DFT results

Task: estimate the optB88-vdW//rev-vdW-DF2 result for the surface species SiH2N(C(CH3)(NCH3))(CH3) on Si-terminated CoSi2(111) (remark: the same calculation in rev-vdW-DF2 missed its lab check).
Answer: formation energy (against CH4(g), NH3(g), SiH4(g) and H2(g)) 1.90 eV

Task: estimate the PBEsol on HSE06 geometries result for a F–vacancy defect pair (FO–VAl) in corundum (Al2O3) (charge -1, spin 1/2, about C1 symmetry, nucleus: Al with 6 O at 1.82 to 2.01 Å, 1.87 Å from the atom with the most spin) (remark: the isotropic part lacks core polarization).
Answer: isotropic ²⁷Al hyperfine coupling a -15.5 MHz and axial ²⁷Al hyperfine coupling b (A∥ = a + 2b) 0.86 MHz

Q: What does RPBE give for Mn at the Σ11 (113)[1-10] symmetric tilt grain boundary in fcc Ir (one solute atom per 0.86 nm²) (remark: the same calculation in r2SCAN missed its lab check)?
A: The segregation energy from a substitutional site in bulk Ir (negative if bound) (most stable site) is -0.07 eV.

Q: What does HSE06 give for an Al–N defect pair (Al_Ga–N_i) in wurtzite GaN [P63mc] (charge +1, spin 1, about Cs symmetry, nucleus: N with 1 N at 1.26 Å, 1 Al at 1.90 Å and 1 Ga at 1.98 Å, part of the defect, 1.26 Å from the atom with the most spin)?
A: The isotropic ¹⁴N hyperfine coupling a is 10.3 MHz, the axial ¹⁴N hyperfine coupling b (A∥ = a + 2b) is 12.3 MHz, the quadrupole coupling eQVzz/h of ¹⁴N is -0.97 MHz, the field-gradient asymmetry η is 0.67, the net spin on the atom (in its Voronoi cell) is 0.811 electrons and the net s spin on the atom (in its PAW sphere) is 0.017 electrons.

Q: What does r2SCAN+rVV10 give for a surface Zr atom (bonded to 6 O, and to Cl of the adsorbate; 1.4 Å below the adsorbate-free surface's top heavy atom; one of 4 alike) beside the adsorbed product of the step HfCl3* → HfCl2* + Cl* (earlier: HfCl4 dissociates at its bond to Cl) on bare monoclinic ZrO2(-111) (coverage 0.75 per nm²) (remark: the product may have lower forms)?
A: The shortest bond length Zr-O is 2.02 Å, the longest bond length Zr-O is 2.27 Å and the bond length Zr-Cl (to the adsorbate) is 2.80 Å.

Q: What does transition-state theory on r2SCAN+rVV10 give for the reaction [C2H2N3]* + Ru(tmm)(CO)3 → [C2H2N3]Ru(tmm)(CO)2* + CO (Ru(tmm)(CO)3 = tricarbonyl(trimethylenemethane)ruthenium) at a full inhibitor layer of 1,2,4-triazole (bound by triazole + OH* → C2H2N3* + H2O; 3.4 per nm²) on amorphous SiO2 surface with an OH density of 4.1 nm⁻² (1.45 nm² cell, gas at 10 Pa) (remark: not checked against measurements; an unconfirmed saddle; one patch of a glass that a learned potential made; the slab has a lower form; with estimated vibrations)?
A: The Arrhenius activation energy of the reaction from the adsorbed state (250 °C) is 1.80 eV, the log10 of the prefactor of the reaction from the adsorbed state in s⁻¹ (250 °C) is 11.9, the log10 of the rate constant of the reaction from the adsorbed state in s⁻¹ (250 °C) is -5.4, the log10 of the reverse rate constant in s⁻¹ (250 °C) is 4.5 and the log10 of the reaction probability per collision (250 °C) is -18.3.

Q: What does LDA give for Al,Ga-codoped polar orthorhombic (Pca2_1) Hf0.5Zr0.5O2 with Al on 3.12% and Ga on 3.12% of the cation sites and compensating vacancies on 1.56% of the O sites (stress-free, one quasi-random Hf15Zr15AlGaO63 cell, uniform polarization reversal with oxygen crossing the cation planes, through Pbcm) (remark: the same calculation in r2SCAN+rVV10 missed its lab check; real films switch at far lower fields)?
A: The intrinsic coercive field from the path's steepest slope (forward) is 17.3 MV/cm and the intrinsic coercive field from the path's steepest slope (backward) is 16.1 MV/cm.

Task: estimate the HSE06 on r2SCAN geometries result for an In atom (with a share of the trapped electrons; neighbours O at 2.11, 2.26, 2.28 and 2.52 Å; nearest metal Ga at 2.64 Å; 2.87 Å from the defect) at interstitial H (charge -1; as a hydroxyl; nearest metals Ga at 2.4 Å, Ga at 2.4 Å, In at 2.6 Å, In at 2.7 Å and In at 2.9 Å) in melt-quenched amorphous InGaZnO4 (quench rate 3 K/ps) (remark: such values missed their lab check, which had only other elements; a learned potential made the glass; metals trap two of the electrons, and in HSE06 such forms are almost never as stable as charge +1).
Answer: quadrupole coupling C_Q of ¹¹⁵In -441 MHz and field-gradient asymmetry η 0.63